Calculated properties

r²SCAN predicts that TiVB2 (C2/m) (2 + 2 superlattice) has a volume of 9.8 Å³ per atom.
GGA-PBEsol gives Ti2Si (P4/nmm) a volume of 15.3 Å³ per atom.